DFT results

## (101) surface of α-cristobalite SiO₂ with a single-silanol density of 4.9 nm⁻², etch step (*CH2)SiF3 + HCl(g) → *CH3 + SiClF3(g) (HCl breaking the last Si-C back bond), in-plane cell area of 1.63 nm²
RPBE//r²SCAN+rVV10 results
remark: r2SCAN+rVV10 missed its lab check on barriers
activation barrier relative to the adsorbed reactants: 2.25 eV
TS energy relative to isolated reactants: 2.09 eV
backward activation energy E_a,b (adsorbed products as reference): 2.81 eV

## amorphous Ga-Zn oxide (Ga:Zn = 1:1), O atom (bonded to 1 Ga and 3 Zn; 2.84 Å from the defect) at interstitial H (charge -1; as a hydroxyl; nearest metals Zn at 2.4 Å, Zn at 2.5 Å, Ga at 2.6 Å, Ga at 2.7 Å and Zn at 2.7 Å)
r2SCAN results
remark: not checked against measurements; a learned potential made the glass; metals trap two of the electrons; includes a lasting rearrangement of the glass; without the cell's charged background, about 0.2 eV higher per unit of positive charge; with the core hole its sign may differ
O 1s BE shift (initial state only) vs. mean O BE of the defect-free film: -0.34 eV
initial-state oxygen 1s core-electron binding energy minus that of the same atom without the defect: 0.03 eV

## bixbyite In2O3 (Ia-3), Na on In's site, on the In site with 6 O neighbours at a mean 2.19 Å, net spin 1 μB at charge +1 and 0 μB at charge 0
r2SCAN results
remark: the same atoms are lower as another defect; from an extrapolated curve; such barriers missed their lab check, and real ones can be far lower
E_b (Marcus), electron capture, q = +1: 0.01 eV

## atomic O adlayer on the Sc-terminated ScSi(010) surface, axes c < a < b, 10.3 O atoms/nm²
BEEF-vdW on rescaled rev-vdW-DF2 geometries results
remark: the same calculation in rev-vdW-DF2 missed its lab check on pure metals; metastable, as a structure with a displaced host atom lies lower
mean adsorption energy per O atom, O taken from gaseous H₂O minus H₂, negative if exothermic: -1.64 eV

## Si₂N₂O glass, reaction Si-O + CH3OH → Si-OCH3 + H-O of one molecule with one Si-O bond, one site picked for a low-lying TS, d(Si–O) = 1.63 Å, ∠Si–O–Si = 122°, attacked Si bound to 3 O + 1 N, leaving O to 2 Si
rev-vdW-DF2 on r²SCAN+rVV10 geometries results
remark: barely checked against measurements; a learned potential made the glass; probably about 0.2 eV too low, to judge by coupled cluster on molecules; the attacked bond doesn't fully break
transition state energy E_TS (referenced to the free gas and pristine glass): 0.05 eV
activation energy relative to the molecule's lowest-energy state next to the bond: 0.56 eV

## Y₂O₃ glass, reaction Y-O + NH3 → Y-NH2 + H-O of one molecule with one Y-O bond, one bond chosen for a low-lying TS, d(Y–O) = 2.19 Å, ∠Y–O–Y = 113° and 124° from this bond, 6 O on the attacked Y, 3 Y on the leaving O
PBE0-D3(BJ) on r²SCAN+rVV10 geometries results
remark: barely checked against measurements; a learned potential made the glass; other bonds change too; probably about 0.2 eV too low, to judge by coupled cluster on molecules; the search is unsure in glasses with a metal; the attacked bond doesn't fully break
activation energy relative to the molecule's lowest-energy state next to the bond: 0.26 eV

## substitutional F at the O site in amorphous InGaZnO₄, site: O, original bonds: O–In 2.05 Å, O–In 2.06 Å, O–In 2.12 Å
HISS results
remark: a learned potential made the glass; not checked against measurements; one site in one model
Fermi level, counted upwards from the conduction band minimum, at which the ion takes two electrons and parts into a neutral O vacancy and a distant ion (charge +1): 0.23 eV

## the reaction IrF6* → IrF5* + F* on Ir(211) precovered with 7.3 O per nm², 1.09 nm² cell
rev-vdW-DF2 results
remark: this method missed its lab check on clean surfaces' barriers; the layer rearranges into a higher form than its reference, and a lower one may exist
energy barrier for the surface reaction from the adsorbed initial state: 0.91 eV

## W(110) (clean surface), Cl atom (bonded to Ti, and to W of the surface; one of 4 alike) of intact adsorbed TiCl4, 0.88 nm⁻² coverage
r²SCAN on r²SCAN+rVV10 geometries results
remark: at best metastable, as a reacted form is lower
ground-state q_Bader(Cl): -0.64 e
final-state partial charge on Cl from Bader analysis, including the charge of the core hole: -0.08 e
gain in QTAIM electron population of the adsorbate due to the core hole (exaggerates the charge transfer): 0.61
spread of the Cl 2p3/2 initial-state shifts across like atoms (highest minus lowest): 0.29 eV

## AlN(0001̄)-(2×2)-Al_ad, clean surface, reaction Al(CH3)3(g) → Al(CH3)2* + CH3* (dissociative adsorption; Al(CH3)2 goes to the N rest atom and CH3 to the Al adatom) at an adatom and the nearest rest atom (bare Al and bare N), surface supercell of 1.00 nm²
ωB97M-V//r²SCAN+rVV10 results
remark: r2SCAN+rVV10 missed its lab check on barriers
activation barrier relative to the adsorbed state: 0.07 eV
E_TS relative to separated reactants: -3.60 eV

## amorphous In-Ga oxide (In:Ga = 1:1), Ga atom (bonded to 4 O at 1.79 to 1.89 Å), defect-free, quenched sample 8
HSE06 on r²SCAN geometries results
remark: such values missed their lab check; a learned potential made the glass
⁷¹Ga NMR quadrupolar coupling parameter C_Q: -18.6 MHz

## clean (110) surface of GaAs, reaction NH2N(CH3)2(g) → NH2* + N(CH3)2* (dissociative adsorption; NH2 goes to the As atom and N(CH3)2 to the Ga atom) at two bonded surface atoms (bare Ga and bare As), surface supercell of 1.35 nm²
transition-state theory on r²SCAN+rVV10 results
remark: this method missed its lab check on barriers; a spin crossing wasn't calculated
log10 r (r in s⁻¹ per free site), from the gas phase at 1 Torr and 400 °C: 0.8
log10 r (r in s⁻¹ per free site), from the gas phase at 1 Torr and 550 °C: 0.9
log10 r (r in s⁻¹ per free site), from the gas phase at 1 Torr and 700 °C: 1.0
log10 of the rate constant in s⁻¹ from the adsorbed state at 400 °C: 3.1
log10 of the rate constant in s⁻¹ from the adsorbed state at 550 °C: 5.0
log10 of the rate constant in s⁻¹ from the adsorbed state at 700 °C: 6.3